Simulation summary

[SevenNet-l3i5 (machine-learned potential)] ordered Zr0.5Ti0.5Pd (110) (No. 123), slab thickness = 10.8 Å: specific surface energy = 1.09 J/m2
[SG4] In2AlN3 (11-20) (No. 164), slab thickness = 9.4 Å (remark: doubtful: it includes the strain energy of another functional's geometry): specific surface energy = 1.76 J/m2
[TM] KYO2 (11-20) (No. 194), slab thickness = 5.1 Å (remark: doubtful: it includes the strain energy of another functional's geometry): specific surface energy = 1.35 J/m2
[WC] CoAgAl2 (110) (No. 225), slab thickness = 6.4 Å (remark: doubtful: it includes the strain energy of another functional's geometry): specific surface energy = 1.36 J/m2
[DFT-r2SCAN] B11 TiAg (101) (No. 129), slab thickness = 10.8 Å: specific surface energy = 1.83 J/m2
[r2SCAN+rVV10] Hf5Te4 (110) (No. 87), slab thickness = 15.0 Å: specific surface energy = 0.75 J/m2
[DFT-r2SCAN] Rb5H3Cl2 (100) (No. 12), slab thickness = 18.7 Å: specific surface energy = 0.26 J/m2
[DFT-PBEsol] InAuNiSn (010) (No. 12), slab thickness = 10.3 Å: specific surface energy = 1.08 J/m2
[DFT-HSE06] Ca5Pt2 (001) (No. 15), slab thickness = 11.2 Å (remark: doubtful: it includes the strain energy of another functional's geometry): specific surface energy = 0.73 J/m2
[DFT-HSE06] NbRu3Ge2 (P4/mmm), (110) surface, 10.6 Å film (remark: doubtful: it includes the strain energy of another functional's geometry): specific surface energy = 1.67 J/m2
[DFT-PBEsol] Sr2CaIn2As4 (110) (No. 12), slab thickness = 8.1 Å: specific surface energy = 0.69 J/m2
[PET-OMAD-S (machine-learned potential)] KAuSe (010) (No. 63), slab thickness = 12.2 Å: specific surface energy = 0.21 J/m2
[DFT-HSE06] CuS2 (R-3m), (10-10) surface, 8.4 Å film (remark: doubtful: it includes the strain energy of another functional's geometry): specific surface energy = 0.23 J/m2
[DFT-HSE06] LaRh4Sn6 (001) (No. 121), slab thickness = 4.8 Å (remark: doubtful: it includes the strain energy of another functional's geometry): specific surface energy = 1.13 J/m2
[DFT-HSE06] Pt3Ag2 (110) (No. 139), slab thickness = 5.9 Å (remark: doubtful: it includes the strain energy of another functional's geometry): specific surface energy = 1.51 J/m2
[DFT-r2SCAN] Mg3PdGa2Al3 (P-62m), (10-10) surface, 5.9 Å film: specific surface energy = 1.05 J/m2